Al4GeO8 in P21/c / r2SCAN / calculated V(dE_g/dV): -13.75 eV / band gap pressure coefficient: 53.9 meV per GPa / calculated direct-gap volume deformation potential a_V: -13.71 eV